First-principles data

When (111) cleavage with V replacing Al atoms at the fracture plane in aluminium (Al) (Fm-3m) (V coverage 3.63 atoms nm⁻² or 1 per 4 primitive 1×1 cells of the plane, no net cell charge, cut through a 2.30 Å interlayer gap, V embedded in the bulk before separation) is calculated with r2SCAN (remark: estimated from the stress that remains), the elongation along the sheet normal is 0.00 angstrom.